Calculated properties

BaLa5Ga3 (P6_3/mcm, hexagonal) by r2SCAN -> total magnetic moment per atom 0.0 Bohr magnetons per atom
Cs4AgCu(HF2)F7 (Pmmm, orthorhombic) by r2SCAN+U+rVV10 -> largest atom-resolved magnetic moment 0.81 μB, μ0M 0.04 T, energetic preference for ferromagnetism over the lowest-lying alternative ordering -19 meV per magnetic atom
(1 1 1)-oriented Lu2Ni9Al surface (Cmmm, orthorhombic) by r2SCAN -> surface energy 2.1 J m⁻²
Co3Cu5 (R-3m) by r2SCAN (remark: the magnetic order is undecided) -> total magnetic moment per atom 0.7 Bohr magnetons per atom
ZrFe2Ge2 (I4/mmm, tetragonal) by r2SCAN -> incompressibility 142 GPa
YCu3GaTc3O12 (R-3) by r2SCAN+U -> largest atom-resolved magnetic moment 1.63 μB, μ0M 0.34 T
Hf8CrB18 (R-3m, rhombohedral) by r2SCAN -> volume 10 Å3/atom
CoTa2O7 (I-4m2, tetragonal) by r2SCAN -> enthalpy of formation -2.4 eV atom⁻¹